Simulation summary

With PBEsol, we obtain for calcium lanthanum palladium antimonide (CaLaPd$_2$Sb$_2$) [P$\bar{3}$m1] an elastic constant C33 of 48.32 GPa, an elastic constant C44 of 34.22 GPa, a Poisson's ratio (Hill average) of 0.318, a longitudinal speed of sound in a polycrystal of 3.717 km/s, a transverse speed of sound in a polycrystal of 1.922 km/s and an elastic Debye temperature of 222.2 K.